Calculations on a hydrogen interstitial defect complexed with a gallium vacancy in cubic GaAs (charge 0, spin 1, about Cs symmetry, nucleus: As with 4 Ga at 2.45 to 2.47 Å, 4.06 Å from the atom with the most spin, mean of 2 alike) with DD-PBE0 on HSE06 geometries (remark: the ground state is unsure; the isotropic part lacks core polarization) yield an isotropic part of the ⁷⁵As hyperfine interaction of 5.60 MHz and a b(⁷⁵As) (anisotropic hf term, A∥ = a + 2b) of 9.24 MHz.